First-principles data

Ru(0001) with a quarter monolayer of atomic oxygen adsorbed at hcp hollows in a (2×2) arrangement, F atom (bonded to S; one of 2 alike) of intact adsorbed SF4, at a coverage of 0.99/nm² | RPBE ΔSCF on r2SCAN+rVV10 geometries (remark: its lab check passed, but had no case like this; at best metastable, as a reacted form is lower; a bond of the surface opens) | binding energy of the F 1s photoemission line (zero at the Fermi level, calibrated using one measured line): 684.76 eV
interstitial hydrogen in amorphous indium tungsten oxide (In:W = 14:1), 156-atom cell, configuration 3 | r2SCAN + transition-state theory (remark: a learned potential made the glass; the activation energy is too high, to judge by measurements on In-Ga-Zn oxides) | Arrhenius activation energy of the defect diffusivity (q = +1, 100–400 °C): 1.18 eV | Arrhenius pre-exponential of the diffusivity as log10(D0 in cm²/s), q = +1, T = 100–400 °C: -2.2
H2F3⁻-induced splitting of the Si–N bond of the water-solvated silicon nitride cluster Si(OH)F2-NHSiH3, 1 M etchant, 3 more waters treated explicitly, associative channel | ωB97M-V/C-PCM//B3LYP-D4 (remark: this method missed its lab check; the change with temperature is unreliable; ωB97M-V's Si-N barriers are far below those from measured etch rates) | log₁₀(k_TST/s⁻¹) per bond (80 °C, [etchant] = 1 M): 6.7
Si on C's site near the interface of nitrided SiO2 on the polar faces of 4H-SiC, 5.8 Å into the 4H-SiC from interface 2, the C face, (000-1), of 4H-SiC against nitrided SiO2, at a site bonded to 4 Si | TASK (remark: one site in one model; the same calculation in HSE06 missed its lab check) | defect level (+1/0) above EV of 4H-SiC: 0.12 eV